[r2SCAN+rVV10] indium aluminum nitride InAl3N4 (#38), neutral Al interstitial, 32-site supercell, all Δμ = 0 relative to the elemental phases (remark: doubtful: it includes the strain energy of another functional's geometry): formation enthalpy = 6.10 eV
[r2SCAN] CdPb5Se3Te3 (#25), neutral Te-site vacancy (site 3 of 3), supercell size: 24 atoms: mean outward relaxation of the nearest neighbours around the defect = -0.104 angstrom, maximum change in position of a host atom = 0.446 angstrom
[r2SCAN+SOC] intermetallic HfCu8In3 (#156), neutral Cu-site vacancy (site 1 of 4), 36-site supercell, all Δμ = 0 relative to the elemental phases (remark: doubtful: it includes the strain energy of another functional's geometry): formation enthalpy = 1.13 eV
[HISS] intermetallic Pd6Ga8Al(0001) surface (#148), slab thickness = 10.3 Å (remark: doubtful): D(E) averaged from about 0.2 eV below to about 0.2 eV above E_F = 0.292 states/eV per atom
[HSE06] cadmium zinc telluride Cd5ZnTe6 (#6): computed largest gap near E_F = 1.551 eV, computed energy gap between occupied and unoccupied states = 1.551 eV
[SOGGA] γ-MoC (P-6m2), Cr substituting for Mo, 1 in 18 (remark: doubtful: it includes the strain energy of another functional's geometry): substitutional energy = 0.67 eV
[rev-vdW-DF2] TaW2S4Se2 (Cm): volume per atom = 19.2 A^3/atom
[PBEsol+DMFT] tantalum iron lead oxide TaFe2Pb3O9 (#164), neutral O-site vacancy (next to 2 Fe), supercell size: 30 atoms: maximum long-time d-shell magnetic moment in the paramagnetic phase = 4.654 μB, largest equal-time local magnetic moment of any d shell = 4.686 μB